Simulation summary

compound	space group	method	result
C$_2$H$_5$BrN$_6$PbS	P2$_1$/c	r2SCAN+rVV10	N–H nearest-neighbor distance 1.02 Å; C–N nearest-neighbor distance 1.32 Å; C–S nearest-neighbor distance 1.71 Å; H–Br nearest-neighbor distance 2.42 Å; Pb–N nearest-neighbor distance 2.43 Å
ordered Ta$_{0.4}$Nb$_{0.6}$	Fmmm	DFT (r2SCAN)	first-neighbor distance r(Nb–Nb) 2.86 Å; first-neighbor distance r(Ta–Ta) 2.86 Å
Be4H7Cl	Pmn21	DFT (r2SCAN)	Be–H nearest-neighbor distance 1.42 Å; Be–Cl nearest-neighbor distance 2.02 Å
In2ZrF11	Ibam	DFT (r2SCAN)	first-neighbor distance r(F–F) 2.04 Å; In–F nearest-neighbor distance 2.08 Å; Zr–F nearest-neighbor distance 2.10 Å
iron aluminum carbide (Fe$_4$Al$_2$C)	I4$_1$/amd	DFT (r2SCAN)	Fe–C nearest-neighbor distance 1.92 Å; Fe–Al nearest-neighbor distance 2.57 Å
Ta6VMn5	Cmmm	DFT (r2SCAN)	Ta–Mn nearest-neighbor distance 2.62 Å; Ta–V nearest-neighbor distance 2.67 Å
Cu$_4$Te$_5$O$_{12}$Cl$_4$	P4/n	r2SCAN+U	Te–O nearest-neighbor distance 1.87 Å; Cu–O nearest-neighbor distance 1.93 Å; Cu–Cl nearest-neighbor distance 2.25 Å
calcium cobalt hydride (CaCoH$_3$)	Pm$\bar{3}$m	DFT (r2SCAN)	Co–H nearest-neighbor distance 1.76 Å; Ca–H nearest-neighbor distance 2.49 Å
Ta-Mo compound Ta$_2$Mo	P4/mmm	DFT (r2SCAN)	Ta–Mo nearest-neighbor distance 2.76 Å; first-neighbor distance r(Ta–Ta) 2.88 Å
La-Y-Ni-Al compound LaY$_2$Ni$_4$Al$_2$	C2/m	DFT (r2SCAN)	Ni–Al nearest-neighbor distance 2.42 Å; La–Ni nearest-neighbor distance 2.80 Å; Y–Ni nearest-neighbor distance 2.81 Å
Fe-Ni-Pd compound Fe$_5$Ni$_6$Pd	Cmmm	DFT (r2SCAN)	Fe–Ni nearest-neighbor distance 2.47 Å; Fe–Pd nearest-neighbor distance 2.55 Å
CsRb2CeF6	P2_1/c	r2SCAN+U	Ce–F nearest-neighbor distance 2.29 Å; Rb–F nearest-neighbor distance 2.77 Å; Cs–F nearest-neighbor distance 2.86 Å
sodium barium hydride (Na$_2$BaH$_4$)	Cmcm	r2SCAN+rVV10	Na–H nearest-neighbor distance 2.22 Å; Ba–H nearest-neighbor distance 2.63 Å
barium lead titanium oxide (Ba$_4$PbTi$_3$O$_{12}$)	Im$\bar{3}$m	DFT (r2SCAN)	Ti–O nearest-neighbor distance 1.93 Å; Pb–O nearest-neighbor distance 2.14 Å; Ba–O nearest-neighbor distance 2.87 Å
Rb2BaCdF6	P21/c	DFT (r2SCAN)	Cd–F nearest-neighbor distance 2.24 Å; Ba–F nearest-neighbor distance 2.55 Å; Rb–F nearest-neighbor distance 2.80 Å
NaAg2Cl5	Cmcm	r2SCAN+rVV10	Ag–Cl nearest-neighbor distance 2.43 Å; Na–Cl nearest-neighbor distance 2.73 Å
thallium promethium selenide (Tl$_3$PmSe$_3$)	P2$_1$/m	r2SCAN+rVV10	Pm–Se nearest-neighbor distance 2.90 Å; Tl–Se nearest-neighbor distance 3.01 Å
Ce-Zn-Tl compound CeZnTl	P6$_3$/mmc	DFT (r2SCAN)	Zn–Tl nearest-neighbor distance 2.75 Å; Ce–Zn nearest-neighbor distance 3.35 Å
bismuth nickel uranium oxide (BiNiUO$_6$)	P$\bar{3}$	r2SCAN+U	U–O nearest-neighbor distance 2.03 Å; Ni–O nearest-neighbor distance 2.05 Å; Bi–O nearest-neighbor distance 2.14 Å
MnLi$_4$Cl$_6$F	I$\bar{4}$m2	r2SCAN+U	Li–F nearest-neighbor distance 1.87 Å; Li–Cl nearest-neighbor distance 2.30 Å; Mn–Cl nearest-neighbor distance 2.33 Å
Yb-Ru compound YbRu$_2$	P6$_3$/mmc	DFT (r2SCAN)	first-neighbor distance r(Ru–Ru) 2.53 Å; Yb–Ru nearest-neighbor distance 3.07 Å
Ti-Ir compound Ti$_3$Ir	Immm	DFT (r2SCAN)	Ti–Ir nearest-neighbor distance 2.67 Å
strontium platinum zinc arsenide (Sr$_2$Pt$_4$ZnAs$_3$)	P$\bar{4}$m2	DFT (r2SCAN)	Pt–As nearest-neighbor distance 2.51 Å; Pt–Zn nearest-neighbor distance 2.53 Å; Sr–Zn nearest-neighbor distance 3.33 Å
Pb2SiS4	P21/c	DFT (r2SCAN)	Si–S nearest-neighbor distance 2.11 Å; Pb–S nearest-neighbor distance 2.76 Å